PBEsol gives the band of the antisymmetric N-H stretch of weakly hydrogen-bonded NH2 bonded to Si (3 modes per cell) at the reacting site after the step N-H* + SiMe3(NMe2) → N-SiMe2(NMe2)* + CH4 on β-Si<sub>3</sub>N<sub>4</sub>(0001) with surface densities of 6.0 nm⁻² for NH<sub>2</sub> and 6.0 nm⁻² for NH (1.5 nm² cell) (remark: not checked against measurements; the product may have lower forms) an IR intensity per cell with the field normal to the surface of 24 km/mol.
r²SCAN-D4//ωB97X-D3(BJ) gives the product complex of the gas-phase ligand exchange Ir(acac)(CO)2 + AlI3 → IrI(CO)2 + Al(acac)I2 (singlet; acac: acetylacetonate) (remark: not checked against measurements) an enthalpy minus the summed enthalpies of the isolated reactants, all at 298 K of -180.0 kJ/mol.
r²SCAN + T-matrix and Boltzmann transport predicts that Be incorporated on the C sublattice (Be<sub>C</sub>) in 4H-CSi (4H polytype, quasi-cubic (k) C site, charge -2, no free-carrier scattering, 1e20 defects/cm³) (remark: this method missed its lab check on dopants that give free carriers; the defect's scattering is probably a little low; the change in the bonds probably reaches beyond the atoms calculated) has a mode-averaged phonon-defect scattering rate at 2 THz with only the interatomic force constants (IFCs) perturbed of 0.14 ns⁻¹, a mode-averaged phonon-defect scattering rate at 3 THz with only the interatomic force constants (IFCs) perturbed of 0.70 ns⁻¹, a mode-averaged phonon-defect scattering rate at 4 THz with only the interatomic force constants (IFCs) perturbed of 2.4 ns⁻¹, a mode-averaged phonon-defect scattering rate at 6 THz with only the interatomic force constants (IFCs) perturbed of 20 ns⁻¹, a mode-averaged phonon-defect scattering rate at 8 THz with only the interatomic force constants (IFCs) perturbed of 140 ns⁻¹ and a mode-averaged phonon-defect scattering rate at 12 THz with only the interatomic force constants (IFCs) perturbed of 110 ns⁻¹.
transition-state theory on optB88-vdW//r²SCAN+rVV10 predicts that the reaction [C6H13S]* + Ru(EtCp)2 → EtCp* + [C6H13S]Ru(EtCp) (Ru(EtCp)2 = bis(ethylcyclopentadienyl)ruthenium) at a full inhibitor layer of hexanethiol (bound by HexSH → C6H13S* + ½ H2; 5.6 per nm²) on bare TiN(100) (1.78 nm² cell, gas at 10 Pa) (remark: not checked against measurements; a surface atom is drawn up, over an unknown barrier; from a constrained structure, not a true saddle; its electronic state is in doubt; the final products' energy is unknown; with estimated vibrations) has a log10 of the net rate per site in s⁻¹ at 150 °C, ignoring competing reactions of -120.6, a log10 of the net rate per site in s⁻¹ at 250 °C, ignoring competing reactions of -97.7 and a log10 of the net rate per site in s⁻¹ at 350 °C, ignoring competing reactions of -82.2.
r²SCAN+rVV10 on rescaled rev-vdW-DF2 geometries predicts that subsurface F interstitial at the Si-terminated (112) surface of tetragonal MoSi<sub>2</sub> (1.2 F atoms/nm², most stable site 2.15 to 4.3 Å deep) (remark: the same calculation in rev-vdW-DF2 missed its lab check on pure metals) has an energy of absorption per F atom from HF gas, releasing ½ H<sub>2</sub> gas (negative for exothermic uptake) of 4.46 eV and an energy relative to the F adatom of 6.37 eV.
transition-state theory on rev-vdW-DF2//r²SCAN+rVV10 predicts that the reaction Si-H* + AsH3 → Si-AsH2* + H2 on Si(100)-2×1:H, with a single H on every dimer atom (1.18 nm² cell, gas at 10 Pa) (remark: this method missed its lab check on sticking probabilities; with estimated vibrations) has a log10[k(250 °C)/s⁻¹] for the adsorbed precursor state reacting of -5.4.
r2SCAN predicts that a Cl–vacancy defect pair (Cl<sub>O</sub>–V<sub>O</sub>) in α-Al<sub>2</sub>O<sub>3</sub> (space group R-3c, no. 167) (charge +1) has a Bader charge of one Al atom 1.3 Å from the defect center of 1.18 e, a Bader charge of one O atom 2.2 Å from the defect center of -1.69 e, a Bader charge of one O atom 2.3 Å from the defect center of -1.69 e, a Bader charge of one O atom 2.4 Å from the defect center of -1.67 e, a q<sub>Bader</sub>(Al) averaged over 3 atoms 2.5 Å from the defect center of 2.47 e and a Bader charge of one Al atom 3.0 Å from the defect center of 2.39 e.
r2SCAN gives Mn incorporated on the Ga sublattice (Mn<sub>Ga</sub>) in GaInO<sub>4</sub>Zn (space group P2/m, no. 10) (with its cations ordered, net spin 2 μB at charge +2 and 3 μB at charge +1) (remark: one charge would lose its carrier to a band; such barriers missed their lab check, and real ones can be far lower) a classical electron capture barrier at charge +2 from the configuration coordinate diagram of 0.17 eV and a classical h⁺ capture barrier (CCD curve crossing, q<sub>initial</sub> = +1) of 0.28 eV.
PBEsol ΔSCF on r²SCAN geometries predicts that a C–F defect pair (C<sub>Ge</sub>–F<sub>i</sub>) in diamond-cubic Ge (at the measured lattice, charge -1, atom: Ge with 1 F at 2.11 Å, 1 C at 2.13 Å and 3 Ge at 2.51 to 2.55 Å, 2.1 Å from the defect) (remark: such values missed their lab check; one k-point can split like atoms by about 0.3 eV) has a Ge 2p core-level shift relative to the perfect crystal of 0.10 eV.
DLPNO-CCSD(T)/CBS//B3LYP-D4 plus ωB97M-V/SMD solvation with no outer waters gives the reaction [Ru(NH<sub>2</sub>OH)(H<sub>2</sub>O)<sub>5</sub>]²⁺ + NH<sub>2</sub>OH ⇌ [Ru(NH<sub>2</sub>OH)<sub>2</sub>(H<sub>2</sub>O)<sub>4</sub>]²⁺ + H<sub>2</sub>O in aqueous solution (ligand, in any protonation state: hydroxylamine) (remark: the same calculation in ωB97M-V/SMD missed its lab check; the method's mean absolute error on like measurements is 9.5 log units) a log10 of the stability constant at 25 °C of 8.8.
r2SCAN predicts that a Si dangling bond (backed by two Ge and one O) with added SH near the interface of HfO2/SiO2 on Si0.75Ge0.25(001) strained to Si (0.4 Å into the Si0.75Ge0.25 from interface 4, the lower (001) face of Si0.75Ge0.25 against SiO2) (remark: one site in one model; shallow levels aren't counted; a lower structure may be missing) has a defect charge q stable over the whole Si<sub>0.75</sub>Ge<sub>0.25</sub> bandgap of 0.00 e.
r2SCAN gives an O atom (bonded to 1 In and 3 Ga; 3.21 Å from the defect) at an O vacancy holding one H (charge +1; as H on metal; the missing O was bonded to 1 In and 2 Ga; nearest metals Ga at 1.8 Å, Ga at 2.2 Å, In at 2.5 Å, Ga at 2.8 Å and In at 3.6 Å) in amorphous In-Ga oxide (In:Ga = 1:1) (remark: such values missed their lab check; a learned potential made the glass) a ¹⁷O quadrupole coupling constant (C_Q) of -2.93 MHz and an asymmetry η<sub>Q</sub> of the quadrupole coupling tensor of 0.41.
RPBE ΔSCF on r²SCAN+rVV10 geometries gives a C atom (bonded to 3 H and N; one of 8 alike) of intact adsorbed Mo(NMe2)4 on (2×2)-O/Ru(0001) (0.25 ML, hcp hollow) (coverage 0.99 per nm²) (remark: its lab check passed, but had no case like this; partly dissociated, with a bond stretched by over 18%) a C 1s core-level binding energy relative to E<sub>F</sub> (calibrated against one experimental peak) of 284.93 eV.
ωB97M-V//ωB97X-D3(BJ) gives the reactant complex of the gas-phase insertion Si(CH3)3(N(CH3)2) + SiCl2 → CH3N(CH3)Si(CH3)2SiCl2CH3 (singlet) (remark: not checked against measurements) an enthalpy minus the summed enthalpies of the isolated reactants, all at 298 K of -98.2 kJ/mol.
rev-vdW-DF2//r²SCAN+rVV10 predicts that the reaction MoO2Cl2 → MoO2Cl* + Cl* at a full inhibitor layer of (diethylamino)trimethylsilane (bound by SiMe3(NEt2) → C4H10N* + SiC3H9*; 1.3 per nm²) on bare (110) face of molybdenum (1.54 nm² cell) (remark: not checked against measurements; a lower path may exist; the inhibitors move aside, over an unknown barrier; the top may be a constrained point on the way into the layer) has a transition-state energy referenced to the reactants at infinite separation of -0.34 eV.
r2SCAN predicts that an In atom (bonded to 5 O; 3.96 Å from the defect) at an O vacancy holding one H (charge -1; as H on metal; the missing O was bonded to 2 In and 1 Ga; nearest metals In at 1.9 Å, In at 2.1 Å, Ga at 2.9 Å, In at 3.1 Å and Ga at 3.2 Å) in a-InGaZnO (In:Ga:Zn = 4:2:3) (remark: not checked against measurements; a learned potential made the glass; it may ionize in a larger cell; metals trap two of the electrons, and in HSE06 such forms are almost never as stable as charge +1; includes a lasting rearrangement of the glass; without the cell's charged background, about 0.2 eV higher per unit of positive charge; with the core hole its sign may differ) has an initial-state In 1s core-level shift (CLS) from the mean In binding energy in the defect-free film of -0.02 eV and an initial-state contribution to the In 1s binding energy shift, referenced to the same atom with no defect present of -0.09 eV.
scalar-relativistic r²SCAN predicts that an isolated pair of neutral Cu and Bi atoms (lowest electronic state found, relative to the separate atoms) (remark: not checked against measurements; lacks spin-orbit coupling, which matters here) has a V(r = 1.1 Å) of 125.9 eV, a V(r = 1.2 Å) of 78.96 eV, a V(r = 1.3 Å) of 49.92 eV, a V(r = 1.4 Å) of 31.21 eV, a V(r = 1.5 Å) of 19.18 eV and a V(r = 1.6 Å) of 11.41 eV.
ωB97M-V//ωB97X-D3(BJ) gives the gas-phase dissociation PCl2(OEt)⁺ → PCl(OEt) + Cl⁺ (remark: not checked against measurements) a dissociation energy at 0 K of 7.39 eV.
PBE0-D3(BJ)/SMD//B3LYP-D4 with no outer waters gives the complexation of aqueous [MoOF<sub>4</sub>(H<sub>2</sub>O)] by HF to form [MoOF<sub>4</sub>(HF)] with loss of H<sub>2</sub>O (remark: not checked against measurements, and ωB97M-V/SMD's mean absolute error on binding constants is 8.1 log units) a decimal logarithm of the equilibrium constant K at 25 °C of -6.5.
ωB97M-V/C-PCM//B3LYP-D4 gives Ga–As bond oxidation in Ga(OH)<sub>2</sub>(H<sub>2</sub>O)-AsH<sub>2</sub> (GaAs cluster model) by aqueous Cl<sub>2</sub> (3 further explicit waters, etchant at 1 mol/L) (remark: this method missed its lab check; includes the metal's uptake of water; the metal may hold too few waters) a G(reactant complex) − G(separated reactants) at 25 °C of -0.5 kJ/mol and a Gibbs free energy of the product complex relative to the separated reactants at 25 °C of -290.9 kJ/mol.
rev-vdW-DF2 predicts that SiIN(C(CH3)(NCH(CH3)2))(CH(CH3)2) adsorbed on Ni-terminated δ-Ni2Si(100) (axes b < a < c) has a N–Si bond length in the adsorbate of 1.78 Å and a Si–I bond length in the adsorbate of 2.86 Å.
ωB97M-V//ωB97X-D3(BJ) predicts that the gas-phase dissociation ZnCl2(NMe3)⁻ → ZnCl(NMe3) + Cl⁻ (remark: not checked against measurements) has a dissociation energy at 0 K of 1.57 eV.
LAK predicts that LaLi<sub>2</sub>O<sub>7</sub>Ta<sub>2</sub> (space group I4/mmm, no. 139) (r2SCAN structure) has a ballistic conductance per unit area across the (001) plane of 0.00941 ×10¹⁵ S/m², a ballistic conductance per unit area across the (100) plane of 0.235 ×10¹⁵ S/m², a ballistic conductance per unit area across the (110) plane of 0.247 ×10¹⁵ S/m², a ballistic conductance per unit area across the (101) plane of 0.230 ×10¹⁵ S/m² and a ballistic conductance per unit area across the (111) plane of 0.244 ×10¹⁵ S/m².
LDA on r²SCAN+rVV10 geometries predicts that aluminum replacing hafnium paired with a vacancy of oxygen at the 180-degree domain wall on (100) in polar orthorhombic (Pca21) HfO<sub>2</sub> (with the tetragonal pattern kept and the polar layers in register, charge +1, defect at (0, 0, 0) and (0.25, -0.25, 0.25) of the non-polar parent's cell, 3-fold O site, one defect per 51 Å² of wall, wall moving with oxygen staying in its cation tetrahedron) (remark: not checked against measurements; the wall slides freely from some places; the fixed cell favours places midway through a step; depends on the cell's width; a well on the path isn't counted; uncorrected for its images' field, which can attract the wall) has an overall activation energy for the domain wall to cross the defect, easier direction of 0.566 eV and a ΔE<sub>barrier</sub> for the DW to pass the defect, overall, harder direction of 1.282 eV.
transition-state theory on HSE06-D3(BJ)//r²SCAN+rVV10 predicts that the reaction O-[C5H13O2Si]* + MoO2Cl2 → O-MoOCl2(O[C5H13O2Si])* at a full inhibitor layer of trimethoxy(propyl)silane (bound by Si(nPr)(OMe)3 + H* → SiC5H13O2* + CH4O; 1.6 per nm²) on amorphous Ta2O5 with 4.7 OH per nm² (1.27 nm² cell, gas at 10 Pa) (remark: not checked against measurements; one patch of a glass that a learned potential made; the slab has a lower form; with estimated vibrations) has a log10[k(400 °C)/s⁻¹] for the adsorbed precursor state reacting of 1.7.
PBEsol + non-self-consistent spin-orbit coupling on rescaled r²SCAN geometries predicts that a free-standing 0.81 nm diameter [111] nanowire of AlRh (space group Pm-3m, no. 221) (20 atoms per repeat, as Al10Rh10, 300 K, current along the wire) (remark: not checked against measurements) has a conductance in the ballistic limit of 3.44 G₀, a ballistic conductance normalised to cross-sectional area of 0.522 ×10¹⁵ S/m², a ballistic conductance per unit area relative to bulk of 1.22 and a fraction of bulk conductivity at the same constant scattering time of 0.659.
r2SCAN gives an O atom (bonded to 1 In and 2 Zn at 1.92 to 2.01 Å) in amorphous In-Ga-Zn oxide (In:Ga:Zn = 1:3:2) (defect-free, quenched sample 1) (remark: such values missed their lab check; a learned potential made the glass) a ¹⁷O quadrupole coupling constant (C_Q) of 5.28 MHz and an asymmetry η<sub>Q</sub> of the quadrupole coupling tensor of 0.59.
PBE0-D3(BJ)//ωB97X-D3(BJ) predicts that gaseous SnH2(tBu) (name: (tert-butyl)dihydridotin) (remark: not checked against measurements) has a vertical ionization potential of 7.53 eV, an adiabatic IE of 6.83 eV, a vertical electron affinity (VEA) of 1.17 eV, an adiabatic electron affinity (AEA) of 1.77 eV and a first VDE of the corresponding monoanion of 2.14 eV.
HSE06 (relaxed in HSE06) predicts that interstitial F in amorphous In-Ga-Zn oxide (In:Ga:Zn = 1:4:1) (at a site where it rests at charge -1 as a fluoride ion, with F bonded to Ga at 1.90 Å, Zn at 2.01 Å, Fermi level at the conduction band minimum, against ½F2) (remark: a learned potential made the glass; not checked against measurements; one site in one model) has an energy required to form the defect in charge state -1 of -3.30 eV.
rev-vdW-DF2 on r²SCAN+rVV10 geometries predicts that one Xe atom in amorphous carbon-doped silicon oxide (SiCOH) with a methyl/Si molar ratio of unity (represented by Si<sub>22</sub>C<sub>22</sub>O<sub>33</sub>H<sub>66</sub>) (at one cell's lowest site, centred 2.68 Å from the nearest atom of the undisturbed glass, closest contact Xe to H 3.07 Å) (remark: not checked against measurements; the glass is a bond-switching model) has an energy of solution from the gas phase (negative if energetically favourable) of -0.28 eV.
PBE0-D3(BJ) gives the gas-phase reaction SiH(NMe2)3 + H2O → Si(NMe2)3(OH) + H2 a ΔH<sub>rxn</sub> at 298 K of -95.5 kJ/mol and a ΔS(298 K, 1 bar) for the reaction of -27 J/(mol K).
one-shot HSE06 on r²SCAN+rVV10 orbitals and geometries predicts that a free-standing (101) film of 3 cation layers cut from rutile (P42/mnm) TiO2 (bare) (remark: not checked against measurements; the k-mesh can miss a band edge) has a mean ionization potential (IP) of the top and bottom surfaces of 7.49 eV.